{"compound": "Ba2La2Mn4O11", "space_group": "Cmmm", "system": "at 600 K", "method": "r²SCAN+U", "lattice thermal conductivity [W/(m K)]": 2.3, "isotopically pure lattice thermal conductivity [W/(m K)]": 2.3, "lattice thermal conductivity in 100 nm grains [W/(m K)]": 2.0, "lattice thermal diffusivity [mm²/s]": 0.77, "isochoric heat capacity [MJ/(m³ K)]": 3.03, "heat capacity weighted anharmonic linewidth percent of frequency": 5.6}
{"compound": "rhombohedral NiFeO3", "space_group": "#146", "system": "300 K", "method": "r²SCAN+U", "lattice thermal conductivity [W/(m K)]": 12, "isotopically pure lattice thermal conductivity [W/(m K)]": 12, "lattice thermal conductivity in 100 nm grains [W/(m K)]": 7.3, "lattice thermal diffusivity [mm²/s]": 3.6, "isochoric heat capacity [MJ/(m³ K)]": 3.28, "heat capacity weighted anharmonic linewidth percent of frequency": 1.4}